First-principles data

With r2SCAN, we obtain for the (010) orthorhombic Ta2MoCN2 surface (Amm2) (t_film = 4.5 Å) a density of electronic states g(E) within roughly 0.2 eV on either side of the Fermi level of 0.894 states/eV per atom.
With vdW-DF-C09, we obtain for a nanosheet of hexagonal TaSSe (P6_3mc) (1-layer-thick film) a density of electronic states g(E) within roughly 0.2 eV on either side of the Fermi level of 0.815 states/eV per atom.